* InGaZnO4 quenched into the amorphous state at 3 K ps⁻¹, O atom (bonded to 1 In, 1 Ga and 2 Zn; 3.22 Å from the defect) at an O vacancy holding one H (charge +1; as H on metal; the missing O was bonded to 1 In, 1 Ga and 2 Zn; nearest metals Zn at 1.8 Å, In at 2.2 Å, Zn at 2.3 Å, Zn at 3.0 Å and Ga at 3.1 Å): LAK on r2SCAN geometries (remark: such values missed their lab check; a learned potential made the glass) quadrupole coupling C_Q of ¹⁷O 2.22 MHz
* amorphous oxide with a metal composition of In:Ga:Zn = 1:1:2, O atom (bonded to 1 In, 1 Ga and 1 Zn; 2.84 Å from the defect) at interstitial H (charge -1; as a hydroxyl; nearest metals Zn at 2.3 Å, Zn at 2.3 Å, Ga at 2.5 Å, Ga at 2.8 Å and In at 3.0 Å): r²SCAN (remark: such values missed their lab check; a learned potential made the glass; metals trap two of the electrons, and in HSE06 such forms are almost never as stable as charge +1) quadrupole coupling C_Q of ¹⁷O 4.70 MHz, field-gradient asymmetry η 0.57
* amorphous oxide with a metal composition of In:Ga:Zn = 2:2:1, O atom (bonded to 3 In and 1 Zn; 3.38 Å from the defect) at interstitial H (charge -1; as a hydroxyl; nearest metals In at 2.5 Å, In at 2.7 Å, Ga at 2.8 Å, In at 2.8 Å and In at 2.9 Å): HSE06 on r2SCAN geometries (remark: such values missed their lab check; a learned potential made the glass; metals trap two of the electrons, and in HSE06 such forms are almost never as stable as charge +1) quadrupole coupling C_Q of ¹⁷O -2.45 MHz
* amorphous In-Ga-Zn oxide (In:Ga:Zn = 4:1:1), O atom (bonded to 4 In; 3.58 Å from the defect) at an O vacancy holding one H (charge -1; as H on metal; the missing O was bonded to 2 In, 1 Ga and 1 Zn; nearest metals Zn at 1.8 Å, In at 1.8 Å, Zn at 2.5 Å, In at 2.7 Å and In at 3.5 Å): HSE06 on r2SCAN geometries (remark: such values missed their lab check; a learned potential made the glass; it may ionize in a larger cell; metals trap two of the electrons, and in HSE06 such forms are almost never as stable as charge +1) quadrupole coupling C_Q of ¹⁷O 2.47 MHz
* amorphous oxide with a metal composition of In:Ga:Zn = 5:1:3, O atom (bonded to 1 In, 1 Ga and 2 Zn; 3.51 Å from the defect) at an O vacancy (charge +2; the missing O was bonded to 1 Ga and 2 Zn; nearest metals Zn at 2.4 Å, Zn at 2.5 Å, Ga at 2.7 Å, In at 2.9 Å and Ga at 3.4 Å): HSE06 on r2SCAN geometries (remark: such values missed their lab check; a learned potential made the glass) quadrupole coupling C_Q of ¹⁷O -4.19 MHz
* amorphous In2O3, O atom (of a hydroxyl; neighbours In at 2.12 Å (which has 6 O), In at 2.31 Å (6 O); H at 0.988 Å; 0.99 Å from the defect) at interstitial H (charge -1; as a hydroxyl; nearest metals In at 2.6 Å, In at 2.6 Å, In at 2.8 Å, In at 2.9 Å and In at 3.0 Å): HSE06 on r2SCAN geometries (remark: such values missed their lab check; a learned potential made the glass; it may ionize in a larger cell; metals trap two of the electrons, and in HSE06 such forms are almost never as stable as charge +1; includes a lasting rearrangement of the glass) quadrupole coupling C_Q of ¹⁷O -3.95 MHz, field-gradient asymmetry η 0.76
* amorphous indium zinc oxide with an atomic In:Zn ratio of 1:1, O atom (bonded to 3 In and 1 Zn at 1.94 to 2.25 Å), melt-quench model no. 4, without defects: HSE06 on r2SCAN geometries (remark: such values missed their lab check; a learned potential made the glass) quadrupole coupling C_Q of ¹⁷O 2.02 MHz
* amorphous indium zinc oxide with an atomic In:Zn ratio of 1:3, O atom (bonded to 3 Zn; 3.81 Å from the defect) at interstitial H (charge -1; as H on metal; nearest metals Zn at 1.7 Å, In at 1.9 Å, Zn at 2.6 Å, Zn at 2.8 Å and Zn at 3.2 Å): LAK on r2SCAN geometries (remark: such values missed their lab check; a learned potential made the glass; usually not the lowest form at this charge) quadrupole coupling C_Q of ¹⁷O -2.39 MHz